Computed values

Within DFT-PBE, orthorhombic Nb3CoB4 in Immm is found to have a G-modulus of 152 GPa and a Young modulus of 377 GPa. monoclinic S5O8Cl6 in C2 was studied in r2SCAN+D4, where its mean atomic volume equals 20.5 Å^3/atom. rhombohedral BaRh3Pb3 in R-3m was studied in DFT (r2SCAN), where its volumetric mass density equals 10.47 g/cm³, its ΔE vs. competing phases equals 207 meV/atom, its crystal binding energy relative to isolated atoms equals 3.97 eV atom⁻¹ and its density of states at the Fermi level equals 0.96 per eV per atom. Within hybrid DFT (HSE06), monoclinic BaGa2As2 in P2_1/c is found to have a calculated minimum direct energy gap of 1.85 eV.